Simulation summary

r2SCAN meta-GGA predicts that SrIrO3 (R-3c) has a ρλ along the worst axis of 29.2 ×10⁻¹⁶ Ω m² and a spin polarisation of the current of -98 %.
r2SCAN meta-GGA predicts that Ca2Ni4Ge3P (P4mm) has a cell volume per atom of 16 Å3/atom.
r2SCAN meta-GGA gives Ti6NiCu (I4/mmm) a free-carrier plasma frequency of 2.19 eV, a √⟨v_F²⟩ of 2.00 ×10⁵ m/s, a ρ_0λ product of 22.9 ×10⁻¹⁶ Ω m², a min. plasma freq. of 2.03 eV, a largest principal plasma frequency of 2.27 eV and a product of resistivity and electron mean free path along the most favourable axis of 21.6 ×10⁻¹⁶ Ω m².
r2SCAN+rVV10 predicts that KAgSc2Br8 (P2/m) has a formation energy relative to the convex hull of 73 meV/atom, a cohesive energy (E_coh) of 3.67 eV per atom and a crystal density of 4.05 g/cm³.
HSE06 hybrid DFT gives La2PtSn2 (C2/m) a computed bandgap of 0.0 eV.
r2SCAN meta-GGA predicts that LaCu2SnN (Cmcm) has a formation energy per atom of -0.5 eV per atom.
r2SCAN+rVV10 predicts that KNaTcBr6 (P-31c) has a cell volume per atom of 32 Å3/atom.
r2SCAN+rVV10 predicts that La6As3P2Se (C2/m) has an interband contribution to ε_2 at 3 eV of 7.5 and an interband contribution to ε_2 at 5 eV of 7.8.